Simulation summary

Task: estimate the r2SCAN, with a core hole result for AlPu3 [Pm-3m, no. 221].
Answer: mean Al 2p3/2 core-level binding energy from core-hole calculations 71.30 eV and largest Al 2p3/2 core-level shift between any two sites 0.00 eV